Li2CdI4 (P-42m, No. 111), biaxial ε∥ = +2.4%, (001) plane
functional: DFT-PBEsol
mean atomic volume: 35.9 A^3/atom